* amorphous InGaZnO4 (a-InGaZnO4), Ga atom (bonded to 4 O at 1.79 to 1.90 Å), quenched structure 4, no defects: HSE06 on r²SCAN geometries (remark: such values missed their lab check; a learned potential made the glass) quadrupole interaction constant C_Q of the ⁷¹Ga nucleus -25.2 MHz